Compound & System & Method & Remark & Average length of the bonds undergoing the stretching vibration [Å] & Longitudinal interatomic force constant (Cartesian IFC) of the bond [eV/Å²] & Weight of the assigned motion in the band [%] \\
\hline
amorphous SiO2 with a surface OH density of 4.1 nm⁻² & band of the C-C stretch of CH2 bonded to C and Si (mixed with the C-C stretch of CH3 bonded to C; rock of CH3 bonded to C; one mode per cell) at the reacting site after the step O-H* + Si(nPr)(OMe)3 → O-Si(nPr)(OMe)2* + MeOH, A_cell = 1.5 nm² & r2SCAN+rVV10 & one small patch, and a learned potential made the glass; the product may have lower forms & 1.536 & 16.5 & 35 \\